formula & space group & system & functional & reduction in kink energy due to relaxation [meV] & additional missing neighbours per kink compared with the unkinked step (within 2.94 Å) \\
\hline
Ni & #225 & kink on the close-packed B-type step (triangular microfacet) on the (111) surface, unreconstructed, from the vicinal (9 11 5) surface with kinks 6.1 Å apart and terraces 7.1 Å wide & DFT-PBEsol & 14 & 1 \\